Computed values

According to r2SCAN+rVV10, hexagonal AgCuAl$_{2}$O$_{4}$ (space group No. 187) has an electron band mass of 0.79 mₑ.
According to DFT-PBEsol, tetragonal LaMo$_{2}$Si$_{2}$C (space group No. 123) has a compression modulus of 180 GPa.
According to PET-MAD-S 1.6 (machine-learned potential), tetragonal InGa$_{6}$Sb$_{7}$ (space group No. 119) has a compression modulus of 47 GPa.
According to DFT-PBEsol, monoclinic ordered Al$_{0.25}$Ga$_{0.75}$P$_{0.5}$Sb$_{0.5}$ (space group No. 5) (-3% (100) biaxial strain, out-of-plane dimension fixed) (remark: without LO-TO splitting) has a maximum zone-center phonon frequency (no LO-TO splitting) of 459 cm-1.
At the DFT-PBEsol level, hexagonal ZrNbSiC (space group No. 186) shows a resistivity ρ at 300 K of 26.6 μΩ-cm.
According to DFT-r2SCAN, Ti2ZnNi3Al2 (space group P-4m2) has a resistivity ρ at 300 K of 53.2 μΩ-cm.
According to DFT (LDA), trigonal BaTaNbF$_{6}$ (space group No. 149) has a formation enthalpy of -2.97 eV atom⁻¹.
At the DFT-r2SCAN level, tetragonal CdBe$_{4}$Te$_{5}$ (space group No. 119) shows a m$_{h}$* (harmonic average over directions) of 0.343 mₑ.